Computed values

| Crystal | Symmetry | System | Theory | Remark | Result |
|---|---|---|---|---|---|
| TiReS₂Se₂ | P6̄m2, hexagonal | (0001) in-plane biaxial strain of -2.25% | PBE+D3(BJ) | - | out-of-plane strain normal to (0001) 0.940 % |
| HfSe₂ | I4̄2d, tetragonal | - | PBE | doubtful | effective mass of electrons 1.17 m_0 |
| SnHg2Se2Te | Immm | - | MACE-MPA-0 (machine-learned potential) | - | bulk modulus 48 GPa |
| ordered AlP₀.₅As₀.₅ | P4̄m2, tetragonal | - | PBE+D3 | - | mean atomic volume 22 A^3/atom |